SCAN+rVV10 predicts that S2 Se4 Zr3 (P-3m1) (-2% (0001) biaxial strain) has a volume of 24 Å³/atom.